Calculated properties

YLuO3 in P3m1, on the lattice of LaYO3 by DFT-PBE (remark: doubtful) -> mean distance to the closest neighbouring atom 2.322 angstrom